First-principles data

1. ordered Mg0.4Cd0.6S (R-3m), -2% biaxial strain in the (10-10) plane: r2SCAN lattice strain perpendicular to the (10-10) planes 1.513 %
2. Nb6PtSn (Pm-3): PET-MAD-S 1.6 (machine-learned potential) (remark: without LO-TO splitting) highest optical phonon frequency at Γ 239 cm^-1
3. Sc5FePo6 (P-31m): PBEsol (remark: not the ground state) calculated VBM–CBM gap 0.00 eV
4. BiSeBr (P21/m), on the lattice of BiTeBr: rVV10 frequency of the lowest Γ-point optical mode (negative values denote imaginary frequencies) 28.87 cm^-1
5. InGa5N5As (P3m1): PET-OMat-S+D3(BJ) (machine-learned potential) volume per atom 13.7 Å³ per atom
6. ordered Hf0.25Zr0.75C (I4/mmm): PET-OMAD-S (machine-learned potential) E_form -0.95 eV per atom
7. BeHgMnSe3 (Imm2), on the lattice of BeHgCdSe3: r2SCAN largest on-site spin moment 4.479 μ_B
8. ordered In0.25Ga0.75P (Amm2): HSE06 calculated minimum direct energy gap 1.978 eV
9. 15R-ZnS (R3m), +2.4% uniaxial strain along [11-20]: r2SCAN calculated VBM–CBM gap 2.67 eV; vs lab value: unstrained ZnS (β, zincblende, F-43m): band gap 3.84 eV
10. Ta4WN5 (P-6m2): HSE06 calculated VBM–CBM gap 0.00 eV
11. Hf6Mo2WPd3 (Cmmm): SevenNet-l3i5 (machine-learned potential) isotropic shear modulus μ (Hill approximation) 27.68 GPa, VRH-averaged elastic modulus E 78.34 GPa, maximum zone-centre vibrational frequency of the computational cell 155.8 cm^-1, alloy formation enthalpy from the P4/mmm parent compounds Hf2MoPd and Hf2WPd -1.541 meV/atom, Voigt-Reuss-Hill Poisson ratio ν_VRH 0.415, longitudinal sound velocity vl (polycrystalline) 3.781 km s⁻¹
12. zinc-blende InP (F-43m), -2% biaxial strain in the (110) plane: LDA+SOC frequency of the lowest Γ-point optical mode (negative values denote imaginary frequencies) 311.8 cm^-1
13. Cu2Zn4GeSi (P-6m2): r2SCAN volume per atom 14.7 Å³ per atom
14. Cs3KRb2Au3I3 (Cm): r²SCAN+D3(BJ) E_form -1.07 eV per atom
15. InAlTe3 (R3c): r2SCAN isotropic shear modulus μ (Hill approximation) 19.05 GPa, VRH-averaged elastic modulus E 50.93 GPa, elastic stiffness coefficient c11 85.23 GPa, elastic stiffness coefficient c12 44.90 GPa, elastic stiffness coefficient c13 31.06 GPa, elastic stiffness coefficient c33 85.23 GPa
16. In3Al2N4Sb (Imm2): r2SCAN (remark: without LO-TO splitting) highest optical phonon frequency at Γ 687 cm^-1
17. ScRh2NiB (P4/mmm), +1.5% biaxial strain in the (110) plane: HSE06 frequency of the lowest Γ-point optical mode (negative values denote imaginary frequencies) 122.2 cm^-1
18. Na2Mg2AsSb (P4mm): r2SCAN lattice parameter a 4.516 Å, c-axis lattice parameter 7.378 Å, density 3.214 g/cm3, mean NN distance 2.855 Å
19. Pd2AlGaTe8 (P-1): PBEsol bulk modulus B 63 GPa
20. Pd4Ni (I4/mmm), +1% uniaxial strain along [110]: PBEsol lattice parameter a 2.727 Å, c-axis lattice parameter 18.60 Å, density 11.63 g/cm3, mean NN distance 2.623 Å, shortest Ni nearest-neighbour distance 2.553 Å, longest Ni–neighbour distance in the first coordination sphere 2.727 Å
21. KLiTlSb (R3m): AM05 calculated VBM–CBM gap 0.29 eV
22. BaMgAg2Al (I-4m2): PET-MAD-S 1.6 (machine-learned potential) elastic stiffness coefficient c44 22.79 GPa, Voigt-Reuss-Hill Poisson ratio ν_VRH 0.348, longitudinal sound velocity vl (polycrystalline) 3.558 km s⁻¹, polycrystalline shear wave velocity 1.717 km s⁻¹, Debye characteristic temperature from elastic data 196.4 K
23. ZnO, +1.6% biaxial strain in the (10-10) plane: WC calculated VBM–CBM gap 0.62 eV; vs lab value: unstrained ZnO (P63mc): band gap 3.44 eV
24. ordered Si0.25Ge0.75 (R3m), +3% biaxial strain in the (0001) plane: PBEsol frequency of the lowest Γ-point optical mode (negative values denote imaginary frequencies) 52.98 cm^-1